Calculated properties

1. NiAs-type CrTe (space group P63/mmc), (11-20) surface, 4.0 Å film: DFT-PBE (remark: doubtful: it includes the strain energy of another functional's geometry) surface energy 0.21 J/m²
2. fcc copper, (110) face, 6.3 Å film: PBEsol+D3(BJ) density of states within about 0.2 eV of the Fermi level 0.281 states/eV per atom
3. KNaSe (space group No. 216), potassium-site strontium (Sr_{K}), 25% Sr: DFT-PBE (remark: doubtful) net spin moment of the cell 0.482 μB, largest spin moment on one atom 0.013 μB
4. ScInAlN3 (space group P-3m1), O substituting for N (next to 6 In), 1 in 24: DFT-r2SCAN substitution energy -2.33 eV
5. NTiZr (space group No. 31), neutral titanium vacancy (V_{Ti}), 24-atom cell: DFT-PBE density of states within about 0.4 eV of the Fermi level 0.650 states/eV per atom
6. Al2GaIn2Sb5 (space group No. 8): PET-OMAD-S (machine-learned potential) volume 31.0 Å³ per atom
7. N2TiZr (space group No. 123), neutral oxygen interstitial defect (O_{i}), 32-atom cell, from the pure elements: DFT-PBE formation energy -0.08 eV
8. SnGe3 (space group P3m1): DFT (LDA) (remark: doubtful) density of states within about 0.4 eV of the Fermi level 0.148 states/eV per atom
9. Al2Ni (space group No. 71): DFT (LDA) formation energy -0.41 eV per atom
10. diamond cubic elemental silicon, neutral oxygen interstitial defect (O_{i}), 32-atom cell, from the pure elements: DFT-PBE formation energy -2.27 eV
11. Hf2Se6Zr (space group No. 162), atomically thin sheet, 1 layer: PBE+D3(BJ) electron affinity 5.03 eV
12. Mg3SSe2 (space group No. 156), (11-20) face, 8.3 Å film: MACE-MPA-0+D3(BJ) (machine-learned potential) surface energy 0.66 J/m²
13. CGe2Si (space group No. 31): DFT (LDA) density of states within about 0.2 eV of the Fermi level 0.241 states/eV per atom
14. InGaAsSb (space group R3m), (11-20) surface, 6.4 Å film: DFT (LDA) surface energy 0.55 J/m²
15. Al2N3Sc (space group No. 36): DFT (LDA) (remark: doubtful: it includes the strain energy of another functional's geometry) energy of mixing from AlN and ScN in the P63mc structure 88.52 meV/atom
16. MoSe4W (space group No. 12), atomically thin sheet, 2 layers: r2SCAN+D3(BJ) mean distance to the nearest neighbour 2.527 Å, height between the outermost atoms 9.869 Å, mean spacing of the layers 6.542 Å
17. TiSi2 (space group Immm), (010) surface, 15.4 Å film: RPBE work function 4.20 eV; vs experiment: TiSi2 (Fddd): work function = 4 eV (approximate mid-value of reported values)
18. HfS2Te, tellurium-site chlorine (Cl_{Te}) in a sheet, 25% Cl: DFT (LDA) (remark: doubtful) work function 5.38 eV
19. NaBi3 (space group P63/mmc), neutral Na vacancy, 24-atom cell, Bi-rich: PET-OMat-S (machine-learned potential) (remark: doubtful: it relaxed to a cell whose proportions differ from the given one's by over 8%) formation energy 0.51 eV
20. ZnSiN2 (zinc silicon nitride) (space group No. 160), (11-20) face, 7.6 Å film: DFT-PBEsol mean distance to the nearest neighbour 1.761 Å, distance between the film's outermost nuclei 6.834 Å, shortest distance between two atoms 1.639 Å
21. Al3As3InP (space group No. 8): DFT-PBEsol lattice constant a 8.108 Å, lattice constant b 8.092 Å, lattice constant c 6.993 Å
22. 2H-tungsten(IV) selenide (space group No. 194), under -0.5% of biaxial strain in the (0001) plane: DFT-r2SCAN calculated widest gap near the Fermi level 0.993 eV, calculated gap between filled and empty levels 0.993 eV; vs experiment: unstrained WSe2 (2H, P63/mmc): band gap = 1.2 eV (bulk, indirect)
23. HfSe6SnZr (space group No. 156), selenium-site antimony (Sb_{Se}) (site 1 of 6), 1 in 24: DFT-r2SCAN (remark: doubtful: it includes the strain energy of another functional's geometry) substitution energy 1.86 eV
24. alpha-molybdenum digermanide, (001) face, 4.3 Å film: DFT-PBEsol surface energy 2.37 J/m²
25. HfZrN2Cl2, neutral Hf vacancy in a sheet, 24-atom cell: DFT-PBEsol (remark: doubtful) electron affinity 6.35 eV
26. Al4Ba (space group No. 139), (100) face, 11.3 Å film: DFT-r2SCAN density of states within about 0.2 eV of the Fermi level 0.381 states/eV per atom
27. AlN (aluminium nitride), (110) slab, about 9 Å thick, with Ga for the outermost Al: PBE+D3 ionization energy 4.57 eV
28. C2HgPbTi4 (space group No. 187): r2SCAN+SOC density of states within about 0.4 eV of the Fermi level 0.445 states/eV per atom
29. Li2N4SbTa (space group No. 12), (010) face, 7.7 Å film: DFT (LDA) mean distance to the nearest neighbour 2.030 Å, distance between the film's outermost nuclei 6.234 Å, shortest distance between two atoms 1.936 Å
30. Cu2TlTe2 (space group I4/mmm), neutral Cu vacancy, 25-atom cell: DFT-r2SCAN density of states within about 0.4 eV of the Fermi level 0.422 states/eV per atom
31. AlPt (space group No. 123), (110) face, 6.8 Å film: DFT-PBE mean distance to the nearest neighbour 2.636 Å, distance between the film's outermost nuclei 4.633 Å, shortest distance between two atoms 2.584 Å
32. Ti2NbCN2 (space group P3m1): DFT-PBEsol density of states within about 0.4 eV of the Fermi level 0.403 states/eV per atom